Computed values

CoMgCuF6 (#15) (absolute temperature 300 K) was studied in r²SCAN+U, where its frequency below which heat is carried (50%) equals 75 cm-1 and its frequency below which heat is carried (90%) equals 218 cm-1.

Within DFT-r2SCAN, chalcopyrite cadmium germanium phosphide (absolute temperature 300 K) is found to have a frequency below which heat is carried (50%) of 38 cm-1 and a frequency below which heat is carried (90%) of 84 cm-1.